Task: estimate the RPBE result for diffusion of the N vacancy along the Σ9 (221)[1-10] symmetric tilt grain boundary in rock-salt TiN (remark: not checked against measurements).
Answer: segregation energy from the same defect in bulk TiN (negative if bound) -0.09 eV